Compound & Space group & System & Theory & Remark & Result \\
\hline
La$_8$IrPt$_5$ & I$\bar{4}$, no. 82 & - & rVV10 & doubtful: it includes the strain energy of another functional's geometry & formation energy per atom -1.01 eV/atom \\
ZrTi4Co & P4/mmm & (110) surface, 8.3 Å film & DFT-LDA & - & DOS near E$_F$ (about ±0.2 eV) 1.283 states/eV per atom; highest spin moment of any atom 0.002 μ_B \\